First-principles data

We ran MACE-MPA-0 (machine-learned potential) on TaNb₂Al₉ (Immm) and found that its heat of formation is -0.41 eV atom⁻¹.

When a two-dimensional crystal of 2H-WSSe (P6₃mc) (3-layer-thick film) is calculated with r2SCAN+D3(BJ) (remark: doubtful), the VBM depth below vacuum is 3.86 eV.

We ran PBE on an ordered Ga₀.₅Al₀.₅As₀.₅P₀.₅(0 1 0) slab (Cm) (17.7 Å slab) and found that its VBM depth below vacuum is 5.28 eV.

When FeVS₂Te₂ (Cm) is calculated with vdW-DF-C09, the magnetization M is 0.13 μB per atom.

We ran SevenNet-0 (machine-learned potential) on a MnPd₂Li(1 1 0) slab (Fm3̄m) (4.3 Å slab) and found that its γ_surf is 0.99 J/m^2.

We ran SevenNet-0 (machine-learned potential) on a CuGaS₂(112̄0) slab (P3m1) (5.6 Å slab) and found that its γ_surf is 0.26 J/m^2.

We ran PBEsol on ordered TiSi₀.₅Ge₀.₅N₂O (P1) and found that its static dielectric constant ε_0 is 9.2.

We ran PBE on Ge₇C (P4̄3m) and found that its average volume per atom is 20.6 Å3/atom.

We ran PET-MAD-S 1.6 (machine-learned potential) on Sn4Cu3Au (P-3m1) and found that its Hill-averaged shear modulus G_H is 28.42 GPa, its E_VRH is 76.56 GPa, its highest Γ-point phonon frequency of the simulation cell is 223.9 cm-1, its Poisson's ratio ν_H in the Hill approximation is 0.347, its isotropic aggregate V_P is 3.654 km/s and its transverse elastic wave velocity in the polycrystal is 1.769 km/s.

When an AgAl(0 0 1) slab (I4₁/amd) (6.3 Å slab) is calculated with WC (remark: doubtful: it includes the strain energy of another functional's geometry), the γ_surf is 1.13 J/m^2.

We ran PBEsol on AlGa3As3Sb (Pmm2) and found that its average volume per atom is 24.1 Å3/atom.

We ran r2SCAN on the (1 1 0) facet of galena (PbS) (4.2 Å slab) (remark: doubtful: it includes the strain energy of another functional's geometry) and found that its γ_surf is 0.22 J/m^2.

When a CuAl₃(1 1 1) slab (Pm3̄m) (9.0 Å slab) is calculated with r2SCAN, the ⟨d_NN⟩ is 2.671 angstrom, the film thickness measured between the outermost atomic centers is 6.749 angstrom and the separation of the closest pair of atoms is 2.631 angstrom.

We ran LDA on a hexagonal close-packed Li(0001) slab (20.0 Å slab) (remark: doubtful: it includes the strain energy of another functional's geometry) and found that its γ_surf is 0.52 J/m^2.

When a neutral Hᵢ center in TiNbAlC (P3̄m1) (32 atoms per supercell) is calculated with LDA, the largest displacement of a host atom is 0.076 angstrom.

We ran PET-OMAD-S (machine-learned potential) on a GaAl₂NAs₂(1 0 0) slab (Imm2) (3.8 Å slab) and found that its γ_surf is 0.53 J/m^2.

When the (0001) surface of ilmenite NiTiO3 (R-3) (18.1 Å film) is calculated with r2SCAN (remark: not the ground state), the largest on-site spin moment is 1.612 Bohr magnetons.

When a neutral V_{Mo} center (site 2 of 4) in ordered MoS₀.₂₅Se₀.₂₅Te₁.₅ (P3m1) (36-atom supercell, elemental reference states) is calculated with LDA (remark: doubtful: it includes the strain energy of another functional's geometry), the ΔE_f is 3.24 eV.

We ran PET-OMat-S (machine-learned potential) on Co3NiB2 (Fmm2) and found that its heat of formation is -0.25 eV atom⁻¹.

When a neutral P vacancy (site 3 of 3) in In3GaAl2P6 (P-4m2) (24-atom cell) is calculated with PBE, the mean outward relaxation of the nearest neighbours around the defect is -0.171 angstrom and the largest displacement of a host atom is 0.376 angstrom.

We ran r2SCAN on SnBiSbTe4 (C2/m) and found that its average distance from Sn to its 6 nearest neighbors is 3.094 angstrom.

When ordered Cd₀.₂₅Hg₀.₂₅Zn₀.₅S (P3m1) is calculated with vdW-DF-cx, the harmonic average of the effective mass of holes over crystal directions is 0.308 m_0.

We ran PET-OMAD-S (machine-learned potential) on a two-dimensional crystal of MoReS₄ (Cm) (1-layer slab) (remark: doubtful: it includes the strain energy of another functional's geometry) and found that its heat of formation is -0.68 eV atom⁻¹.

When a two-dimensional crystal of HfSn₃S₄Se₄ (Pm) (2-layer-thick film) is calculated with HSE06@PBE, the theoretical bandgap is 1.03 eV.